{"compound": "the aqueous cleavage of the Si-N bond of Si(NH2)3-NHSiH3 (a cluster model of silicon nitride) by water (helped by NH3)", "system": "3 further explicit waters, etchant at 1 mol/L, associative path", "method": "ωB97M-V/SMD//B3LYP-D4", "remark": "this method missed its lab check; the change with temperature is unreliable; ωB97M-V's Si-N barriers are far below those from measured etch rates", "Gibbs energy barrier at 80 °C (largest rise from the reactants or any minimum reached first) [kJ/mol]": 82.9, "log10 of the Eyring rate per bond in s⁻¹ (80 °C, 1 mol/L of etchant)": 0.6}
{"compound": "decomposition of chemisorbed or physisorbed CHNCHC to surface-bound CCHNC and H on Co/Si-terminated CoSi(100)", "method": "rev-vdW-DF2", "remark": "not checked against measurements", "reaction energy (each species adsorbed separately) [eV]": 0.49}
{"compound": "amorphous SiO2 surface bearing 4.1 OH groups per nm²", "system": "methoxo(methyl)bis(methylcyclopentadienyl)hafnium adsorbed on a full inhibitor layer of bis(dimethylamino)dimethylsilane (bound by SiMe2(NMe2)2 + H* → SiC4H12N* + C2H7N; 2.1 per nm²), less one molecule per cell,, 1.45 nm² periodic slab model", "method": "transition-state theory on rev-vdW-DF2//r2SCAN+rVV10", "remark": "not checked against measurements; one patch of a glass that a learned potential made; the reference layer relaxed to a lower form; the slab has a lower form; with estimated vibrations", "Arrhenius activation energy of molecular desorption (250 °C) [eV]": 0.74, "log10 of the rate constant of molecular desorption in s⁻¹ (150 °C)": 9.9, "log10 of the rate constant of molecular desorption in s⁻¹ (250 °C)": 11.6, "log10 of the rate constant of molecular desorption in s⁻¹ (350 °C)": 12.7}
{"compound": "an extra Cu atom in phosphosilicate glass with one P to eight Si", "system": "charge +2, Fermi level at mid-gap, mean over cells' lowest sites", "method": "PBEsol on r2SCAN geometries", "remark": "not checked against measurements; the glass is a bond-switching model", "solution energy (against bulk Cu) [eV]": 4.33, "solution energy (against a free Cu atom) [eV]": 0.26}
{"compound": "Al_3 on bare β-Mo2N-type tetragonal W2N(001)", "system": "energetically preferred flat adsorption geometry", "method": "DFT (PBEsol)", "remark": "the surface is metastable, as it has a lower form", "shortest Al-Al distance within the cluster [Å]": 2.91, "shortest distance to a surface N atom [Å]": 1.95, "net Bader charge on the cluster [e]": 2.23, "net Hirshfeld spin moment on the cluster [μB]": 0.0, "adhesion energy against the free cluster frozen in this shape (positive if bound) [eV]": 9.93}
{"compound": "MgO (magnesium oxide)", "system": "substitutional erbium impurity at the magnesium site (ErMg), q = +1, defect density 1×10²⁰ cm⁻³, without phonon-carrier scattering", "method": "PBEsol (partly with r2SCAN force constants) + T-matrix and Boltzmann transport", "remark": "the same calculation in r2SCAN missed its lab check on dopants that give free carriers; the defect's scattering is probably a little low", "mean phonon-defect scattering rate from the force-constant change alone (2 THz) [ns⁻¹]": 0.066, "mean phonon-defect scattering rate from the force-constant change alone (3 THz) [ns⁻¹]": 0.48, "mean phonon-defect scattering rate from the force-constant change alone (4 THz) [ns⁻¹]": 2.0, "mean phonon-defect scattering rate from the force-constant change alone (6 THz) [ns⁻¹]": 13, "mean phonon-defect scattering rate from the force-constant change alone (8 THz) [ns⁻¹]": 74, "mean phonon-defect scattering rate from the force-constant change alone (12 THz) [ns⁻¹]": 180}
{"compound": "amorphous HfO2 surface bearing 6.7 OH groups per nm²", "system": "(cyclopentadienyl)tris(dimethylamido)hafnium adsorbed on a full inhibitor layer of benzenethiol (bound by PhSH + OH* → C6H5S* + H2O; 4.2 per nm²), 1.19 nm² periodic slab model", "method": "transition-state theory on optB88-vdW//r2SCAN+rVV10", "remark": "not checked against measurements; one patch of a glass that a learned potential made; with estimated vibrations", "Arrhenius activation energy of molecular desorption (250 °C) [eV]": 0.94, "log10 of the rate constant of molecular desorption in s⁻¹ (150 °C)": 7.8, "log10 of the rate constant of molecular desorption in s⁻¹ (250 °C)": 10.0, "log10 of the rate constant of molecular desorption in s⁻¹ (350 °C)": 11.5}
{"compound": "CH3CH(CH3)NCHCH3 adsorbed on Ni/Si-terminated NiSi(111)", "method": "r2SCAN+rVV10//rev-vdW-DF2", "remark": "the same calculation in rev-vdW-DF2 missed its lab check on binding energies", "harmonic free energy of adsorption at 10 Pa (200 °C) [eV]": -0.96, "harmonic free energy of adsorption at 10 Pa (300 °C) [eV]": -0.66, "harmonic free energy of adsorption at 10 Pa (400 °C) [eV]": -0.36}
{"compound": "Si", "system": "carbon-arsenic pair (C_{i}–As_{Si}), charge 0, spin 1/2, about Cs symmetry, nucleus: Si with 1 C at 1.85 Å and 3 Si at 2.35 to 2.44 Å, 1.85 Å from the atom with the most spin", "method": "HSE06 hybrid DFT", "remark": "sensitive to the k-mesh", "net spin on the atom (in its Voronoi cell) [electrons]": 0.006, "net s spin on the atom (in its PAW sphere) [electrons]": -0.004, "net p spin on the atom (in its PAW sphere) [electrons]": -0.013, "net d spin on the atom (in its PAW sphere) [electrons]": 0.012}
{"compound": "vitreous In2O3", "system": "reaction In-O + H2O → In-OH + H-O of one molecule with one In-O bond, for one 2.02 Å In–O bond chosen for its low-energy transition state, attacked In coordinated by 6 O, leaving O by 3 In, In–O–In angles 98° and 138° to that bond", "method": "r2SCAN+rVV10", "remark": "this method missed its lab check on reaction energies; a learned potential made the glass; other bonds change too; the search is unsure in glasses with a metal; the attacked bond doesn't fully break", "free energy of reaction (each gas at 1 bar, 25 °C) [eV]": -0.15, "free energy of reaction (each gas at 1 bar, 400 °C) [eV]": 0.54, "free energy of reaction (each gas at 1 bar, 900 °C) [eV]": 1.42}
{"compound": "CaNi2Si2 (calcium nickel silicide)", "space_group": "I4/mmm", "system": "r2SCAN lattice parameters and atomic positions", "method": "DFT (PBEsol)", "ballistic conductance per area (across the (001) plane) [×10¹⁵ S/m²]": 0.654, "ballistic conductance per area (across the (100) plane) [×10¹⁵ S/m²]": 0.833, "ballistic conductance per area (across the (110) plane) [×10¹⁵ S/m²]": 0.801, "ballistic conductance per area (across the (101) plane) [×10¹⁵ S/m²]": 0.832, "ballistic conductance per area (across the (111) plane) [×10¹⁵ S/m²]": 0.813}
{"compound": "first TS of the aqueous Ga(OH)2(H2O)-AsH2 + HBr reaction (Ga-As bond breaking, cluster model of GaAs)", "system": "3 further explicit waters, etchant at 1 mol/L, its parts already together, a path on which the metal first binds the new group; at this point: Ga-Br forms", "method": "ωB97M-V/SMD//B3LYP-D4", "Ga-As Wiberg bond order (bond to the leaving group)": 0.99, "intrinsic atomic orbital charge on the central Ga [e]": 0.97, "intrinsic atomic orbital charge on the leaving As [e]": -0.09, "Ga-Br Wiberg bond order (forming bond)": 0.30}
{"compound": "amorphous MoO3 with an OH density of 4.1 nm⁻², as a model of native Mo oxide", "system": "reaction Ru(EtCp)2 → C14H17Ru* + H* (by C-H scission; Ru(EtCp)2 = bis(ethylcyclopentadienyl)ruthenium), 1.46 nm² periodic slab model", "method": "r2SCAN+rVV10", "remark": "this method missed its lab check on barriers; a lower path may exist; one patch of a glass that a learned potential made", "transition-state energy (relative to the separated reactants) [eV]": 0.06}
{"compound": "P at the Σ9 (221)[1-10] symmetric tilt grain boundary in bcc Mo", "system": "most stable site, one solute atom per 0.89 nm²", "method": "r2SCAN meta-GGA", "shortest P-Mo distance from the solute [Å]": 2.35, "Bader charge of the P solute [e]": -1.14, "Voronoi volume of the P solute [Å³]": 13.9}
{"compound": "isolated neutral Na–Cd diatomic system", "system": "lowest electronic state found, unrestricted calculation", "method": "scalar-relativistic r2SCAN", "expectation value of S² (3 Å apart)": 0.76}
{"compound": "an adlayer of atomic I on Al-terminated Al3Ti(110)", "system": "1.4 nm² cell", "method": "optB88-vdW//rev-vdW-DF2", "remark": "not checked against measurements", "mean formation energy per adsorbate (0.7 per nm², against I2(g)) [eV]": -1.62, "mean formation energy per adsorbate (2.1 per nm², against I2(g)) [eV]": -1.64, "mean formation energy per adsorbate (2.9 per nm², against I2(g)) [eV]": -1.65, "mean formation energy per adsorbate (3.6 per nm², against I2(g)) [eV]": -1.65, "mean formation energy per adsorbate (4.3 per nm², against I2(g)) [eV]": -1.66, "mean formation energy per adsorbate (5.0 per nm², against I2(g)) [eV]": -1.59}
{"compound": "gaseous Hf(SiMe3)(OMe)3", "system": "name: trimethoxo(trimethylsilyl)hafnium", "method": "binary-encounter-Bethe (BEB) theory on Hartree-Fock orbitals with an ωB97M-V threshold", "remark": "not checked against measurements; Hartree-Fock's electronic state may differ from DFT's", "total electron-impact ionization cross section at 50 eV [Å²]": 27.4, "total electron-impact ionization cross section at 70 eV [Å²]": 29.2, "total electron-impact ionization cross section at 100 eV [Å²]": 28.6, "total electron-impact ionization cross section at 200 eV [Å²]": 22.9, "total electron-impact ionization cross section at 500 eV [Å²]": 13.6, "total electron-impact ionization cross section at 1000 eV [Å²]": 8.24}
{"compound": "one Mn adatom on freestanding monolayer h-BN with a ring vacancy of six atoms", "method": "rev-vdW-DF2 on r2SCAN+rVV10 geometries", "remark": "the same calculation in r2SCAN+rVV10 missed its lab check", "binding energy (at its deepest site, against the free atom, positive if bound) [eV]": 4.85, "energy relative to an adatom on the pristine sheet (at its deepest site) [eV]": -4.69}
{"compound": "isolated neutral Rb–Zr diatomic system", "system": "lowest state found, referenced to the free atoms", "method": "scalar-relativistic r2SCAN", "remark": "not checked against measurements", "interaction energy (0.7 Å apart) [eV]": 732.8, "interaction energy (0.8 Å apart) [eV]": 464.4, "interaction energy (0.9 Å apart) [eV]": 304.2, "interaction energy (1 Å apart) [eV]": 202.6}
{"compound": "nitrogen substituting for oxygen in amorphous indium gallium zinc oxide (In:Ga:Zn = 1:4:1)", "system": "O site originally coordinated by Ga (1.91 Å), Zn (1.92 Å) and In (2.44 Å)", "method": "HSE06 hybrid DFT", "remark": "a learned potential made the glass; not checked against measurements, and a related check on crystals missed; one site in one model", "transition level above valence band (+1/-1) [eV]": 2.07}
{"compound": "H atom adsorbed on the clean Au(111) surface", "system": "0.86 adsorbates per nm²", "method": "vdW-DF2", "remark": "the real surface's reconstruction is left out", "shortest bond from adsorbate H to surface Au [Å]": 1.89}
{"compound": "short-circuited IrAl(001)/Al0.67Sc0.33N(0001)/IrAl(001) capacitor with a wurtzite film and Al-terminated electrodes", "system": "8 cation layers, cation-ordered alloy with the minority species in zigzag chains, CsCl-structured IrAl strained into lattice match with the film, sharp-interface monodomain model", "method": "LDA on r2SCAN+rVV10 geometries", "remark": "not checked against measurements; the electrode is strained by up to 5.7%; a band edge may be pinned at the Fermi level", "out-of-plane electric field in the film (negative if it opposes the polarization) [MV/cm]": 6.3}
{"compound": "polar o-Hf0.5Zr0.5O2 (Pca2_1) with a cation sublattice that is 12.5% Nb and 3.12% vacant, the vacancies compensating the Nb", "system": "no applied stress, one SQS realization with cell contents Zr14Hf13Nb4O64", "method": "DFT-LDA", "remark": "not checked against measurements", "lattice constant a [Å]": 5.191, "lattice constant b [Å]": 4.969, "lattice constant c [Å]": 5.003}
{"compound": "amorphous TiO2 surface bearing 4.1 OH groups per nm²", "system": "reaction O-H* + Ru(tmm)(CO)3 → O-Ru(CO)3(tmm·H)* (Ru(tmm)(CO)3 = tricarbonyl(trimethylenemethane)ruthenium) at a full inhibitor layer of butylphosphonic acid (bound by BuPO3H2 + OH* → PC4H10O3* + H2O; 3.4 per nm²), less one molecule per cell,, 1.46 nm² periodic slab model", "method": "HSE06-D3(BJ)//r2SCAN+rVV10", "remark": "not checked against measurements; a higher saddle may lie on the way; a lower path may exist; from a constrained structure, not a true saddle; one patch of a glass that a learned potential made; the reference layer relaxed to a lower form", "transition-state energy (relative to the separated reactants) [eV]": 2.47, "activation barrier (from the adsorbed state) [eV]": 3.04, "shift of the transition-state energy by the inhibitor (inhibited less uninhibited surface, each at its best site) [eV]": 2.25}
{"compound": "a regular Si-Si bond near the interface of SiO2 on Si(001) under 1.5% biaxial tension", "system": "1.5 Å into the Si from interface 1, at a site bonded to 1 O + 3 Si", "method": "HISS", "remark": "one site in one model; one charge is only metastable; the same calculation in HSE06 missed its lab check", "transition level above valence band of Si (+2/0) [eV]": -0.82}
{"compound": "TaSi2 (tantalum silicide)", "space_group": "P6422", "system": "(10-10) surface, outer planes as cut: Si/Ta2/Si/Si2 at depths of 0.0/0.8/1.5/2.2 Å", "lab value": "TaSi2 (P6222): work function = 4.71 eV (298 K)", "method": "RPBE//rev-vdW-DF2", "remark": "not checked against measurements", "work function [eV]": 4.26}
{"compound": "Al2O3/SiO2 on Si(001)", "system": "mean line of the regular Si atoms inside the amorphous SiO2 on the channel's upper face in a stack", "method": "HSE06 ΔSCF", "remark": "one small model of the interface; includes this model's interface dipole", "core-level Si 2p binding energy (from the valence band maximum of Si, calibrated to one measured line) [eV]": 103.02}
{"compound": "α-As2Se3", "system": "substitutional aluminum impurity at the arsenic site (AlAs), occupying the 4e lattice site, which has 3 selenium nearest neighbours at 2.42 Å on average, grown to best favour this defect, with aluminum and arsenic chemical potentials of -2.13 eV and 0 eV measured from their elemental values", "method": "r2SCAN+rVV10 with HSE06 band edges", "remark": "not checked against measurements", "formation energy with Fermi level at valence band top (charge 0) [eV]": 0.76, "formation energy with Fermi level in mid gap [eV]": 0.76}
{"compound": "clean Cu(111)", "system": "reaction AlMe2(OiPr) → C5H12AlO* + H* (by C-H scission; AlMe2(OiPr) = isopropoxodimethylaluminium) at a full inhibitor layer of butanethiol (bound by BuSH → C4H9S* + ½ H2; 6.1 per nm²), less one molecule per cell,, 1.48 nm² periodic slab model", "method": "optB88-vdW//r2SCAN+rVV10", "remark": "not checked against measurements; an unconfirmed saddle; the inhibitors move aside, over an unknown barrier", "transition-state energy (relative to the separated reactants) [eV]": 0.63, "activation barrier (from the adsorbed state) [eV]": 1.58, "shift of the transition-state energy by the inhibitor (inhibited less uninhibited surface, each at its best site) [eV]": 1.07}
{"compound": "gas-phase reaction CH3CH2OH + SiH(OSiH3)3 → H2 + Si(OSiH3)3(OCH2CH3)", "system": "second reactant: a molecular model of a hydride; surface modeled: silica", "method": "PW6B95-D3(BJ)//ωB97X-D3(BJ)", "remark": "not checked against measurements", "reaction enthalpy at 298 K [kJ/mol]": -111.1}
{"compound": "gaseous Zr(MeCp)", "system": "name: (methylcyclopentadienyl)zirconium", "method": "ωB97M-V//ωB97X-D3(BJ)", "remark": "not checked against measurements; a ground state's spin is unsure", "vertical ionization energy [eV]": 5.24, "adiabatic ionization energy [eV]": 5.24}
{"compound": "decomposition of chemisorbed or physisorbed Hf(NH)Cl4 to surface-bound Hf(NH)Cl3 and Cl on Hf/N-terminated HfN(100)", "method": "harmonic transition-state theory on optB88-vdW//rev-vdW-DF2", "remark": "the same calculation in rev-vdW-DF2 missed its lab check on barriers; the program warned about an electronic state; the barrier may be too low, as DFT didn't follow the whole path", "log10 of the forward rate constant in s⁻¹ (200 °C)": 7.1, "log10 of the forward rate constant in s⁻¹ (300 °C)": 8.1, "log10 of the forward rate constant in s⁻¹ (400 °C)": 8.7, "log10 of the backward rate constant in s⁻¹ (300 °C, per site at unit coverages)": 3.8}